Simulation summary

[r²SCAN] FeNi₄Pt₇ (P1̄, triclinic): J_s = 0.66 T, spin polarization P at the Fermi energy = -56 %